First-principles data

[r2SCAN+rVV10 on rescaled r2SCAN geometries] V2AlC (P63/mmc), N trapped at a vacancy of Al, N next to 2 Al and 2 V, including the vacancy's formation, N taken from N2 gas, removed Al referred to the pure element (remark: not checked against measurements): heat of solution without zero-point correction = 1.98 eV, heat of solution with the ZPE correction calculated in r2SCAN = 2.00 eV
[RPBE on r2SCAN geometries] added Ga atom in a-TaC, initially placed in the largest voids and relaxed, averaged over sites (remark: not checked against measurements; a learned potential made the glass; the glass settled further at some sites; an estimate, as the glass settled further at some sites): E_sol (ref. bulk Ga) = 0.54 eV
[r2SCAN+rVV10 on rescaled r2SCAN geometries] Al1 Ir1 (Pm-3m, no. 221), V_Al–Ar complex, Ar with 8 Ir and 6 Al neighbors, including vacancy formation, chemical potentials from gaseous Ar and pure Al (remark: not checked against measurements; the real crystal is probably full of vacancies, unlike this ideal one): heat of solution without zero-point correction = 8.83 eV, heat of solution with the ZPE correction calculated in r2SCAN = 8.89 eV
[RPBE on r2SCAN geometries] Si2 Zr1 (Cmcm, no. 63), Ti interstitial defect (Ti_i) (remark: not checked against measurements): dissolution energy of Ti, referenced to bulk Ti = 1.64 eV
[rev-vdW-DF2 on r2SCAN+rVV10 geometries] La2Si2O7 (amorphous), one N2 molecule, most stable location in one simulation box, center-to-nearest-atom distance in undisturbed glass: 2.59 Å, shortest contact: N···O 2.62 Å (remark: not checked against measurements; a learned potential made the glass; a lower site may be missing): binding energy of the dissolved species in the host (free gas as zero, negative if bound) = 0.21 eV
[PBEsol on r2SCAN geometries] added Ag atom in a-HfSiO4, charge state q = +1, electron chemical potential at midgap, average over the cells' most stable sites (remark: not checked against measurements; a learned potential made the glass): E_sol (ref. bulk Ag) = 1.07 eV, solution energy relative to a free Ag atom = -2.01 eV
[r2SCAN meta-GGA] N1 Ta1 (P-62m, no. 189), Ta-site Au (Au_Ta), lowest-energy inequivalent site, rich limits bounded by the elemental phases or spontaneous vacancy formation, competing compounds not considered (remark: not checked against measurements; may not be converged with the cell's size): solution energy of Au under Ta-rich conditions, relative to bulk Au = 5.30 eV, solution energy of Au under N-rich conditions, relative to bulk Au = 2.60 eV
[PBEsol on r2SCAN geometries] an extra Ni atom in amorphous SrTiO3, charge +2, Fermi level at mid-gap, mean over cells' lowest sites (remark: not checked against measurements; a learned potential made the glass): E_sol (ref. bulk Ni) = 1.04 eV, solution energy relative to a free Ni atom = -4.42 eV
[RPBE on r2SCAN geometries] Ni1 Si2 (Fm-3m, no. 225), Ti interstitial defect (Ti_i) (remark: not checked against measurements): dissolution energy of Ti, referenced to bulk Ti = -0.54 eV
[PBEsol on r2SCAN geometries] N2 Ta1 Ti1 (I4_1/amd, no. 141), Cr interstitial defect (Cr_i), ordered phase of the alloy (remark: not checked against measurements): dissolution energy of Cr, referenced to bulk Cr = 6.51 eV
[r2SCAN+rVV10 on r2SCAN geometries] an extra Ge atom in amorphous SiOₓ with x = 1.5, charge 0, mean over cells' lowest sites (remark: not checked against measurements; the glass is a bond-switching model): E_sol (ref. bulk Ge) = 1.86 eV, solution energy relative to a free Ge atom = -2.20 eV
[RPBE on r2SCAN geometries] C2 Si1 Ti3 (P6_3/mmc, no. 194), C-site Ag (Ag_C) (remark: not checked against measurements): heat of solution of silver (references: bulk Ag, diamond-phase carbon) = 6.22 eV
[RPBE on r2SCAN geometries] Al3 Ru2 (I4/mmm, no. 139), Ru-site La (La_Ru) (remark: not checked against measurements): defect formation energy of dissolved La, chemical potentials fixed by bulk La and bulk Ru = 4.20 eV
[optB86b-vdW on r2SCAN geometries] TiB2 (P6/mmm), interstitial Mn (remark: not checked against measurements; may not be converged with the cell's size): dissolution energy of Mn, referenced to bulk Mn = 8.08 eV
[PBEsol on r2SCAN geometries] Ni2 Si1 (Pnma, no. 62), Ni-site In (In_Ni), lowest-energy inequivalent site (remark: not checked against measurements): defect formation energy of dissolved In, chemical potentials fixed by bulk In and bulk Ni = 3.04 eV
[PBE0-D3(BJ) on r2SCAN+rVV10 geometries] Sc2O3 (amorphous), one Kr atom, most stable location in one simulation box, center-to-nearest-atom distance in undisturbed glass: 0.98 Å, shortest contact: Kr···O 2.66 Å (remark: not checked against measurements; a learned potential made the glass; bonds of the glass change): binding energy of the dissolved species in the host (free gas as zero, negative if bound) = 2.53 eV
[HSE06 on r2SCAN geometries] an extra Ni atom in amorphous GeSe, charge -1, Fermi level at mid-gap, mean over cells' lowest sites (remark: not checked against measurements; a learned potential made the glass): solution energy relative to a free Ni atom = -3.44 eV
[r2SCAN meta-GGA] extra Rh atom in amorphous sp²-bonded BN, charge state q = +1, electron chemical potential at midgap, average over the cells' most stable sites (remark: not checked against measurements; the glass is a bond-switching model; the guest binds to a flaw of the glass in some cells; the glass settled further in some cells): E_sol (ref. bulk Rh) = 1.73 eV, solution energy relative to a free Rh atom = -3.68 eV
[r2SCAN on r2SCAN+rVV10 geometries] amorphous GeS2, one CO2 molecule, at one cell's lowest site, centred 2.67 Å from the nearest atom of the undisturbed glass, closest contact O to Ge 2.52 Å (remark: not checked against measurements; a learned potential made the glass): binding energy of the dissolved species in the host (free gas as zero, negative if bound) = -0.12 eV
[r2SCAN meta-GGA] NbB2 (P6/mmm), Ag on B's site (remark: not checked against measurements; the ideal crystal is unstable in this method): defect formation energy of dissolved Ag, chemical potentials fixed by bulk Ag and bulk B = 4.82 eV
[PBEsol on r2SCAN geometries] B2 Ta1 (P6/mmm, no. 191), Ta-site Ga (Ga_Ta) (remark: not checked against measurements): defect formation energy of dissolved Ga, chemical potentials fixed by bulk Ga and bulk Ta = 4.11 eV
[RPBE on r2SCAN geometries] C1 Ti1 (Fm-3m, no. 225), Ti-site Na (Na_Ti), chemical potentials bounded by the elemental phases or spontaneous vacancy formation, competing compounds not considered (remark: not checked against measurements): solution energy of Na under Ti-rich conditions, relative to bulk Na = 6.36 eV, solution energy of Na under C-rich conditions, relative to bulk Na = 5.86 eV
[RPBE on r2SCAN geometries] B2 Hf1 (P6/mmm, no. 191), Rh interstitial defect (Rh_i) (remark: not checked against measurements; may not be converged with the cell's size; it pushes an atom of B off its site): dissolution energy of Rh, referenced to bulk Rh = 7.78 eV
[r2SCAN meta-GGA] an extra K atom in amorphous Ta50N32O18, relaxed from the largest voids, mean over sites (remark: not checked against measurements; a learned potential made the glass; the glass settled further at some sites): E_sol (ref. bulk K) = -0.17 eV
[optB86b-vdW on r2SCAN geometries] C1 Ta2 (P-3m1, no. 164), Ta-site Ge (Ge_Ta) (remark: not checked against measurements): defect formation energy of dissolved Ge, chemical potentials fixed by bulk Ge and bulk Ta = 3.22 eV
[r2SCAN meta-GGA] N1 Nb1 (P-6m2, no. 187), Nb-site Na (Na_Nb), chemical potentials bounded by the elemental phases or spontaneous vacancy formation, competing compounds not considered (remark: not checked against measurements; a structure wasn't relaxed in its final electronic state): solution energy of Na under Nb-rich conditions, relative to bulk Na = 3.62 eV, solution energy of Na under N-rich conditions, relative to bulk Na = 0.97 eV
[HSE06 on r2SCAN geometries] added La atom in a-GeO2, charge state q = +3, electron chemical potential at midgap, average over the cells' most stable sites (remark: not checked against measurements; a learned potential made the glass): solution energy relative to a free La atom = -9.92 eV
[DD-PBE0 on r2SCAN geometries] added Rh atom in a-SiCN:H (H content 21 at.%), charge state q = +1, electron chemical potential at midgap, average over the cells' most stable sites (remark: not checked against measurements; the glass is a bond-switching model; the guest binds to a flaw of the glass in some cells; the glass settled further in some cells): solution energy relative to a free Rh atom = -4.36 eV
[DD-PBE0 on r2SCAN geometries] added Au atom in a-SiCN:H (H content 39 at.%), charge state 0, ground-state site in each structural model, averaged over models (remark: not checked against measurements; the glass is a bond-switching model; charge or spin leaves the guest in some cells): solution energy relative to a free Au atom = -0.91 eV
[DD-PBE0 on r2SCAN geometries] extra Sc atom in amorphous sp²-bonded BN, charge state q = +3, electron chemical potential at midgap, average over the cells' most stable sites (remark: not checked against measurements; the glass is a bond-switching model; the glass settled further in some cells; this method may prefer other sites): solution energy relative to a free Sc atom = -4.39 eV
[r2SCAN meta-GGA] an extra Ni atom in hydrogenated amorphous silicon carbonitride (SiCN:H) with 21% H, charge +3, Fermi level at mid-gap, mean over cells' lowest sites (remark: not checked against measurements; the glass is a bond-switching model; the guest binds to a flaw of the glass in some cells; the glass settled further in some cells; charge or spin leaves the guest in some cells): E_sol (ref. bulk Ni) = 3.94 eV, solution energy relative to a free Ni atom = -0.65 eV
[r2SCAN meta-GGA] Si2 Ta1 (P6_222, no. 180), Ta-site Cd (Cd_Ta), chemical potentials bounded by the elemental phases or spontaneous vacancy formation, competing compounds not considered (remark: not checked against measurements): solution energy of Cd under Ta-rich conditions, relative to bulk Cd = 4.76 eV, solution energy of Cd under Si-rich conditions, relative to bulk Cd = 3.39 eV